barium chloroiodide [Pnma]; GGA-PBE; net spin moment: 0.00 μB/atom
LiVBeH$_5$ [C2/c]; r²SCAN; net spin moment: 0.00 μB/atom
TlHgF3 [Cmcm]; HSE; net spin moment: 0.00 μB/atom
AgMoF$_8$ [P4/n]; r2SCAN+U (remark: the magnetic order is undecided); net spin moment: 0.10 μB/atom
CsLuSn [P4/nmm]; r²SCAN; net spin moment: 0.00 μB/atom
Na$_3$Sn$_3$BiSb$_2$ [P6$_3$mc]; r²SCAN; net spin moment: 0.00 μB/atom
La$_2$TiVO$_6$ [C2/m]; r2SCAN+U; net spin moment: 0.00 μB/atom
ZnInGaTe$_4$ [I$\bar{4}$]; HSE; net spin moment: 0.00 μB/atom
Sr$_2$Gd$_3$Mg$_4$ [I4/mmm]; GGA-PBE; net spin moment: 0.85 μB/atom
Si$_2$H$_3$O(OH)Cl$_2$ [P1]; r2SCAN+rVV10; net spin moment: 0.00 μB/atom
Li$_2$Ag$_2$Sn [R3m]; r²SCAN; net spin moment: 0.00 μB/atom
Ca$_2$Y$_2$SiS$_3$ [Pmmn]; r²SCAN; net spin moment: 0.00 μB/atom
CsNaSn$_2$F$_6$ [P6$_3$mc]; r²SCAN; net spin moment: 0.00 μB/atom
KCuTiSe$_3$ [Cmcm]; r²SCAN; net spin moment: 0.00 μB/atom
copper(I) vanadate [I$\bar{4}$2m]; r2SCAN+rVV10; net spin moment: 0.00 μB/atom
Gd$_4$ScN$_5$ [R$\bar{3}$m]; r²SCAN (remark: the magnetic order is undecided); net spin moment: 2.80 μB/atom
PbVF$_7$ [Pm]; r2SCAN+U; net spin moment: 0.00 μB/atom
Ta$_4$N$_5$ [I4/m]; r²SCAN; net spin moment: 0.00 μB/atom
CdVAsO$_6$ [Cm]; r2SCAN+rVV10; net spin moment: 0.00 μB/atom
RbLaSe2 [R-3m]; HSEsol; net spin moment: 0.00 μB/atom
LiRh2Ga [Fm-3m]; GGA-PBE; net spin moment: 0.00 μB/atom
MnP$_2$O$_7$ [Pa$\bar{3}$]; r2SCAN+U; net spin moment: 0.30 μB/atom
Ti$_2$RhH$_2$ [I4/mmm]; rev-vdW-DF2; net spin moment: 0.00 μB/atom
ThCr2Si2-type LaCo$_2$P$_2$; r²SCAN (remark: the magnetic order is undecided); net spin moment: 0.00 μB/atom; vs measured: saturation moment per atom = 0.156 μB (tetragonal, magnetic measurement)